First-principles data

[LDA] tetragonal Y3ScAg2 (space group P4/mmm, no. 123), (1 0 1) surface, 13.6 Å film (remark: doubtful: it includes the strain energy of another functional's geometry): E_surf = 1.48 J/m2
[LDA] trigonal Ga3NPSb (space group P3m1, no. 156), (11-20) surface, 3.7 Å film (remark: doubtful: it includes the strain energy of another functional's geometry): E_surf = 0.34 J/m2
[N12] hexagonal TaCrAlC (space group P-6m2, no. 187), (11-20) surface, 7.4 Å film (remark: doubtful: it includes the strain energy of another functional's geometry): E_surf = 2.96 J/m2
[r²SCAN+SOC] tetragonal Zr2AuAg (space group P4/mmm, no. 123), (1 1 0) surface, 6.5 Å film (remark: doubtful: it includes the strain energy of another functional's geometry): E_surf = 1.41 J/m2
[r²SCAN] Ti6CSb2 (space group Fm-3m), (111) surface, 14.3 Å film: E_surf = 1.41 J/m2
[r²SCAN+SOC] tetragonal Ba5Sr4 (space group I4/mmm, no. 139), (1 0 0) surface, 21.5 Å film (remark: doubtful: it includes the strain energy of another functional's geometry): E_surf = 0.35 J/m2
[HSE] TiCoAl (space group Cmcm), (001) surface, 6.0 Å film (remark: doubtful: it includes the strain energy of another functional's geometry): E_surf = 2.25 J/m2
[r²SCAN] tetragonal V5Mo4Rh (space group P4/mmm, no. 123), (1 0 1) surface, 5.9 Å film: E_surf = 3.15 J/m2
[r²SCAN+rVV10] TiRhZn (space group P-3m1), (11-20) surface, 8.7 Å film: E_surf = 2.03 J/m2
[SevenNet-0 (machine-learned potential)] U2O2Te (space group I4/mmm), (101) surface, 7.4 Å film: E_surf = 0.86 J/m2
[mBEEF] tetragonal MoIr2Co (space group I4/mmm, no. 139), (1 0 0) surface, 7.6 Å film (remark: doubtful: it includes the strain energy of another functional's geometry): E_surf = 3.11 J/m2
[SevenNet-l3i5 (machine-learned potential)] WRh3 (space group Pmmn), (100) surface, 6.5 Å film: E_surf = 2.26 J/m2
[r²SCAN] monoclinic Ag2SiTe3 (space group P21/c, no. 14), (0 1 0) surface, 7.3 Å film: E_surf = 0.22 J/m2
[MACE-MPA-0 (machine-learned potential)] tetragonal BaCu2P2 (space group P4/nmm, no. 129), (1 0 0) surface, 6.3 Å film: E_surf = 0.61 J/m2
[r²SCAN+D3(BJ)] orthorhombic LaTaN2O (space group Pmc21, no. 26), (0 1 0) surface, 11.3 Å film: E_surf = 2.00 J/m2
[HSE] hexagonal YPd2Si (space group P63/mmc, no. 194), (10-10) surface, 14.7 Å film (remark: doubtful: it includes the strain energy of another functional's geometry): E_surf = 1.65 J/m2
[TM] tetragonal Y2Rh2Au (space group P4/mbm, no. 127), (1 0 0) surface, 10.7 Å film (remark: doubtful: it includes the strain energy of another functional's geometry): E_surf = 1.78 J/m2
[GGA-PBEsol] Ta2Si (space group I4/mcm), (100) surface, 15.3 Å film: E_surf = 3.42 J/m2
[optPBE-vdW] rhombohedral Ca4Ag2Ga (space group R-3m, no. 166), (0001) surface, 8.3 Å film (remark: doubtful: it includes the strain energy of another functional's geometry): E_surf = 0.51 J/m2
[GGA-PBEsol] FeRh2Co (space group I-4m2), (100) surface, 3.6 Å film: E_surf = 2.68 J/m2
[GGA-PBEsol] tetragonal Sr4YTe5 (space group I4/m, no. 87), (1 1 0) surface, 21.7 Å film: E_surf = 0.52 J/m2
[GAM] LaHS2 (space group P21/m), (100) surface, 15.6 Å film: E_surf = 0.42 J/m2
[PET-OMat-S (machine-learned potential)] NbNiAl2 (space group P4/mmm), (110) surface, 8.0 Å film: E_surf = 1.74 J/m2
[r²SCAN+SOC] rhombohedral Ta6V7 (space group R-3m, no. 166), (10-11) surface, 4.3 Å film (remark: doubtful: it includes the strain energy of another functional's geometry): E_surf = 2.98 J/m2
[SevenNet-0 (machine-learned potential)] cubic RuCoGaGe (space group F-43m, no. 216), (1 1 0) surface, 4.2 Å film: E_surf = 1.12 J/m2
[r²SCAN+rVV10] Sr6S5Se (space group C2/m), (010) surface, 19.1 Å film: E_surf = 1.06 J/m2
[r²SCAN] tetragonal ScAlN2 (space group P4/nmm, no. 129), (0 0 1) surface, 8.4 Å film: E_surf = 1.07 J/m2
[MACE-MPA-0 (machine-learned potential)] tetragonal Ru2CoNi2Al5 (space group P4mm, no. 99), (1 1 0) surface, 6.2 Å film: E_surf = 1.92 J/m2
[HISS] tetragonal PbSnSe2 (space group P4/nmm, no. 129), (1 0 0) surface, 6.5 Å film (remark: doubtful: it includes the strain energy of another functional's geometry): E_surf = 0.39 J/m2
[r²SCAN] tetragonal Ca2Ir2In (space group P4/mbm, no. 127), (1 0 0) surface, 6.9 Å film: E_surf = 1.14 J/m2
[GGA-PBEsol] hexagonal DyAgPb (space group P63mc, no. 186), (10-10) surface, 4.1 Å film: E_surf = 1.05 J/m2
[AM05] orthorhombic CuBiSF2 (space group Cmcm, no. 63), (1 1 0) surface, 11.0 Å film (remark: doubtful: it includes the strain energy of another functional's geometry): E_surf = 0.39 J/m2